Simulation summary

α-cristobalite SiO2(101) with 4.9 single Si-OH groups per nm², reaction O-H* + ZrCl4 → O-ZrCl3* + HCl (first ligand exchange), 1.63 nm² cell
functional: HSE06-D3(BJ)//r²SCAN+rVV10
remark: not checked against measurements
reactant adsorption energy (negative if bound): -1.22 eV
ΔE_rxn from the separated reactants to the separated products: -0.50 eV
reaction energy from separated reactants to separated products, best site found: -0.72 eV
energy of the adsorbed products relative to the separated reactants, before desorption: -0.68 eV
desorption energy of the gaseous product: 0.17 eV

Si0.5Ge0.5(100) with each Si–Ge dimer capped by OH at Si and H at Ge, alternating sides along the row, etch step (*Ge)(*GeH)(*Si)Si(OH) + HBr(g) → (*Ge)(*GeH)(*Si)SiBr + H2O(g) (HBr replacing OH), at the Si that starts bonded to O at 1.66, Si at 2.36, Ge at 2.40 and Ge at 2.47 Å, whose 1.66 Å bond breaks, 1.22 nm² cell
functional: rev-vdW-DF2//r²SCAN+rVV10
remark: not checked against measurements; one random arrangement of the alloy
E_ads of the reactant (negative if bound): -0.46 eV
ΔE (separated reactants → separated products): -0.35 eV
reaction energy before product desorption (relative to isolated reactants): -0.71 eV
desorption energy of the gas-phase product: 0.36 eV

4H-SiC(000-1) that is otherwise covered with H, reaction C2H4(g) → C2H4* (addition to dangling bonds; one C atom bonds to the bare site) at a bare C atom, a neighbouring C bears H, 0.98 nm² cell
functional: ωB97M-V//r²SCAN+rVV10
remark: not checked against measurements
reactant adsorption energy (negative if bound): -0.24 eV
ΔE_rxn from the separated reactants to the product: -0.94 eV

β-Si3N4(0001) slab with 6.0 NH2 and 6.0 NH surface sites per nm², reaction N-H* + SiH2(NHtBu)2 → N-SiH(NHtBu)2* + H2 (first ligand exchange), 1.50 nm² cell
functional: r²SCAN+rVV10
remark: not checked against measurements
E_ads before reaction (negative = bound): -0.62 eV
ΔE_rxn (separated reactants → separated products): -1.11 eV
reaction energy ΔEr before product desorption, referenced to the separated reactants: -1.18 eV
desorption energy of the gas-phase product: 0.07 eV

Si(100)-(2×1):H with one H on each dimer atom, etch step Cl2(g) → Cl (on a further Si) + Cl (on the site's own Si and its neighbour Si), with the surface's Si-Si (the named bond) parted (the first reaction of Cl2 near the Si-Si dimer bond of (*Si)2(*SiH)SiCl), 1.18 nm² cell
functional: r²SCAN+rVV10
remark: not checked against measurements
reactant adsorption energy before reaction (negative means binding): -0.26 eV
ΔE from the separated reactants to the product: -1.66 eV

bare α-Al2O3(0001), reaction Hf(NEtMe)4 → Hf(NEtMe)3* + NEtMe* (dissociative adsorption), 1.37 nm² cell
functional: HSE06-D3(BJ)//r²SCAN+rVV10
remark: not checked against measurements
reactant adsorption energy (negative if bound): -6.63 eV
ΔE_rxn from the separated reactants to the product: -6.09 eV
E(product, best site found) − E(separated reactants): -6.70 eV

adsorbate-free m-HfO2(001), etch step SOCl2(g) → Cl (on 2 Hf) + SOCl (on 2 Hf and 1 O) (SOCl2 breaking its S-Cl bond), 1.06 nm² cell
functional: HSE06-D3(BJ)//r²SCAN+rVV10
remark: not checked against measurements; the surface is metastable, as it has a lower form
reactant adsorption energy before reaction (negative means binding): -1.50 eV
ΔE from the separated reactants to the product: -3.48 eV

a-InGaZnO4 surface, OH coverage 6.9 nm⁻², reaction O-MoO2Cl* + H2O → O-MoO2(OH)* + HCl (co-reactant's ligand exchange; following O-H* + MoO2Cl2 → O-MoO2Cl* + HCl; the grafted Mo is bonded to one O and one OH of the surface), 1.16 nm² cell
functional: r²SCAN+rVV10
remark: not checked against measurements; one patch of a glass that a learned potential made
reactant adsorption energy (negative if bound): -1.18 eV
ΔE_rxn from the separated reactants to the separated products: 0.34 eV
reaction energy from separated reactants to separated products, best site found: 0.22 eV

AlN(10-10) with Al-NH2 and N-H surface groups, one on each top Al and N atom, reaction N-H* + AlMe2Cl → N-AlMeCl* + CH4 (first ligand exchange), 0.93 nm² cell
functional: ωB97M-V//r²SCAN+rVV10
remark: not checked against measurements
reactant adsorption energy (negative if bound): -1.81 eV
ΔE_rxn from the separated reactants to the separated products: -2.62 eV
reaction energy from separated reactants to separated products, best site found: -2.87 eV
energy of the adsorbed products relative to the separated reactants, before desorption: -2.74 eV
desorption energy of the gaseous product: 0.12 eV

clean 2×1-reconstructed Si(001) surface with one P impurity just beneath the reaction site, reaction PH3(g) → PH2* + H* (dissociative adsorption) at the two atoms of one dimer (bare Si and bare Si), 2.36 nm² cell
functional: RPBE//r²SCAN+rVV10
remark: not checked against measurements; the adsorbed state is at another site
reactant adsorption energy (negative if bound): -0.70 eV

adsorbate-free α-MoO3(010), ligand transfer O* + Htfac → O-H* + tfac* (tfac = trifluoroacetylacetonate), which hands tfac to a top Mo atom (originally bonded to 6 O), 1.29 nm² cell
functional: HSE06-D3(BJ)//r²SCAN+rVV10
remark: not checked against measurements; the slab may be too thin
reactant adsorption energy before reaction (negative means binding): -0.40 eV
ΔE from the separated reactants to the product: 0.34 eV